Computed values

formula	space group	theory	remark	formation energy from the elements [eV atom⁻¹]	measured
lanthanum iron aluminum carbide La2Fe2Al2C	C2/m, monoclinic	DFT-PBEsol	-	-0.30	-
Ti2Zn2C	R-3m	LAK	doubtful: it includes the strain energy of another functional's geometry	-0.42	-
ZrTaFe2 intermetallic	P4/mmm, tetragonal	rMS-RPBEl	-	-0.19	-
titanium dioxide	P3_221, trigonal	DFT (LDA)	-	-3.22	TiO2 (rutile, P42/mnm): formation enthalpy -944 kJ/mol (298 K)
copper titanium sulfide Cu2TiS3	C2/m, monoclinic	DFT (r2SCAN)	-	-0.93	-
TaW5 intermetallic	P-3m1, trigonal	DFT-PBEsol	-	-0.07	-
Pb2ZnSeTe2	I-4m2	DFT (LDA)	-	-0.18	-
AlGa3In2NP5	Cm, monoclinic	PET-MAD-S 1.6 (machine-learned potential)	-	-0.42	-
EuVNiAs2	I-4m2	MACE-MPA-0 (machine-learned potential)	doubtful: it relaxed to a cell whose proportions differ from the given one's by over 8%	-0.71	-
tantalum vanadium nitride Ta3V3N4	P4mm, tetragonal	DFT (LDA)	doubtful: it includes the strain energy of another functional's geometry	-1.24	-
Ca4NAsTe	Cmcm, orthorhombic	DFT-PBEsol	-	-1.30	-
Sc3Se2SF3	R32, rhombohedral	PET-MAD-S 1.6+D3(BJ) (machine-learned potential)	-	-2.91	-